reaction Si3H8* → SiH3SiH2* + SiH3* on Co/Si-terminated CoSi(100) precovered with 3.2 Me-amd per nm², 1.56 nm² cell, Me-amd: N,N'-dimethylacetamidinate by rev-vdW-DF2 (remark: the layer has a lower arrangement that the search missed; the barrier may be far too high, as the path may not begin at the reactant's lowest pose; the barrier may be too low, as DFT didn't follow the whole path) => breaking Si–Si bond length in the transition state 3.34 angstrom, imaginary frequency of the transition state (magnitude, rigid slab) 92 1/cm, net charge on the adsorbate at the saddle point (Bader partitioning) -0.31 e, zero-point energy contribution to the forward activation barrier 0.02 eV